Within HSEsol, the (11-20) surface of SrIrNiZn (R3m) (4.2 Å film) (remark: doubtful: it includes the strain energy of another functional's geometry) is found to have a surface formation energy of 1.34 J/m2. Within vdW-DF-cx, Ir_Zn in wurtzite-stannite Cu2ZnGeS4 (1 of 4 replaced) is found to have a net magnetic moment of the simulation cell (spin only) of 0.916 Bohr magnetons and a largest on-site spin moment of 0.452 Bohr magnetons. RuNi2Cu (R3m) was studied in PET-OMat-S (machine-learned potential), where its mean atomic volume equals 12.0 Å³/atom. In_Mg in MgSn2 (R32) (1 of 8 replaced) was studied in rev-vdW-DF2 (remark: doubtful), where its mean density of states in a window of roughly ±0.4 eV centred on EF equals 0.438 states/eV per atom. SrSn2O3 (Cmcm) was studied in DFT-r2SCAN, where its mean atomic volume equals 18.9 Å³/atom. the AlN (1 1 0) surface (P4_2/mnm) (16.8 Å thick layer) was studied in DFT (LDA), where its VBM depth below vacuum equals 5.91 eV. Experiment gives AlN (P63mc) an ionisation energy of 9.5 eV (air-exposed epitaxial film, unchanged after sputter and anneal, synchrotron ARUPS). Within r2SCAN+SOC, Al_In (site 1 of 3) in Pt3In2 (P6_3/mmc) (1 of 16 replaced) (remark: doubtful) is found to have a mean density of states in a window of roughly ±0.4 eV centred on EF of 0.238 states/eV per atom. Within PET-OMat-S+D3(BJ) (machine-learned potential), a neutral In vacancy (site 3 of 3) in In7AlP8 (Fmm2) (32-atom cell, from the pure elements) is found to have a formation energy of 4.24 eV. Cu4Ge2S2TeSe3 (P1) was studied in DFT (LDA) (remark: doubtful: it includes the strain energy of another functional's geometry), where its energy of mixing ΔE_mix (reference states: Cu2GeSSe2 and Cu2GeSTe2, both in space group Imm2) equals 7.505 meV per atom. the Rh2Co5 (11-20) surface (R-3m) (5.1 Å thick layer) was studied in DFT-r2SCAN, where its net magnetic moment μ equals 1.65 Bohr magnetons per atom. Within DFT-r2SCAN, ZnAl2Se4 (I4_1/amd) is found to have a theoretical maximum bandgap in the neighbourhood of the Fermi energy of 2.112 eV and a theoretical gap between the highest occupied and lowest unoccupied levels of 2.112 eV. In experiments on ZnAl2Se4 (I-4), the band gap is 3.68 eV (single crystal, 10 K, direct, from A exciton series limit, E||c, excitonic reflection spectra). The (10-10) surface of HfPo (P63/mmc) (6.4 Å film) was studied in HSEsol, where its theoretical smallest valence-to-conduction band gap at the same k-point equals 0.675 eV.